First-principles data

## w-boron nitride (P6$_{3}$mc, No. 186), uniaxially strained by +2.4% along [1-100], zero transverse strain
GW (G0W0 from PBEsol) results
calculated E$_{gap}$: 6.7 eV
measured: unstrained BN (hexagonal, P63/mmc): band gap = 5.8 eV (298 K)

## PbSiGe$_{2}$ (P3m1, No. 156)
PET-OMat-S (machine-learned potential) results
remark: without LO-TO splitting
highest-frequency Γ mode without LO–TO splitting: 346 1/cm